formula & system & method & remark & largest harmonic wavenumber of the hydrogen vibrations [cm^-1] & q_Bader(H) [e] \\
\hline
substitutional H on an O site (H_O) in low-density amorphous InGaZnO4 (5.24 g/cm³) & charge +1, with H bonded to Zn at 1.73 Å, In at 1.90 Å, and 2.63 Å from the nearest O & r2SCAN & a learned potential made the glass; this method's wavenumbers just missed their lab check & 1323 & -0.43 \\
H_O (one H on an O site) in amorphous In-Ga-Sn oxide with In:Ga:Sn = 4:1:1 & charge -1, with H bonded to Ga at 1.63 Å, In at 2.29 Å, and 2.65 Å from the nearest O & r2SCAN & a learned potential made the glass; this method's wavenumbers just missed their lab check & 1590 & -0.48 \\